DFT results

- Nb10Pb7 (P-31m), -1.6% biaxial strain in the (0001) plane: r2SCAN-L calculated band gap 0.0 eV
- Sn2As2Se5 (P-3m1), strained +1.5% in shear between [1-100] and [0001]: r2SCAN+D3(BJ) calculated band gap 0.2 eV